Calculated properties

reduced-density amorphous InGaZnO4 (ρ = 5.24 g cm⁻³), In atom (bonded to 5 O at 2.05 to 2.30 Å), defect-free quenched configuration #8 / HSE06 on r2SCAN geometries (remark: such values missed their lab check, which had only other elements; a learned potential made the glass) / indium-115 quadrupolar coupling C_Q: -83 MHz